Simulation summary

Calculations on CaPdGa2Ge (I4mm) with r²SCAN yield a V/N of 19.1 Å³/atom. With GGA-PBEsol, we obtain for RaPdBr6 (radium palladium bromide) (R-3m, #166) a softest optical mode frequency at q = 0 (negative if unstable) of -30.34 cm^-1.